Simulation summary

formula  space group  system  functional  remark  result
triclinic Zn7Pt(O2)8  No. 2  spin-paired calculation  DFT-r2SCAN  -  density 6.29 g/cm³; cohesive energy 3.29 eV/atom
orthorhombic CaIrB  No. 64  -  DFT-r2SCAN  -  energy of formation -0.64 eV per atom
tetragonal TaPd5Au2  No. 139  Li at an interstitial site  DFT-r2SCAN  -  binding energy of one added Li atom -1.27 eV; voltage for one added Li atom -1.27 V; volume that one added Li atom takes up 15.2 Å³; change of the cell's net moment with one Li atom added 0.00 μB
monoclinic PbBi4Si5O18  No. 6  -  r2SCANh  -  volume 14.4 Å³ per atom
AuBe4Cd3Sn8P16  I-4  -  DFT-r2SCAN  -  energy of formation -0.18 eV per atom
tetragonal Ti3PdO  No. 140  -  DFT-r2SCAN  the magnetic order is undecided  net moment 0.26 μB per atom
ScVGe  I4/mmm  no spin  r2SCAN+rVV10  -  energy of formation -0.66 eV per atom
orthorhombic CeNiRu2B2  No. 65  -  DFT-r2SCAN  -  shear modulus 119 GPa; Young's modulus 301 GPa
Sc5Pb3  P63/mcm  -  r2SCAN+rVV10  -  bulk modulus 76 GPa
tetragonal Ti2NbBi  No. 131  -  DFT-PBEsol  -  volume 18.3 Å³ per atom
cubic Cu6GaO8  No. 225  neutral O vacancy, under oxygen-rich conditions  DFT-r2SCAN  -  defect formation energy 1.89 eV
rhombohedral CdInPSe  No. 160  substitutional Mg impurity at the In site  the study of a defect (r2SCAN+rVV10, against HSE06's band edges)  -  defect's formation energy in mid-gap, under the growth that favours it 0.95 eV
hexagonal Ho5Tl3  No. 193  -  DFT-r2SCAN  -  volume 28.4 Å³ per atom
monoclinic CdZn2O3  No. 9  -  r2SCAN+rVV10  -  mean electron mass 0.13 electron masses
trigonal CaRe2O8  No. 164  -  r2SCAN+rVV10  -  shear modulus 18 GPa; Young's modulus 44 GPa
perrierite-type Sr4Ti5Si4O22 (20-1) surface  No. 12  -  DFT-r2SCAN  -  surface energy 1.23 J/m²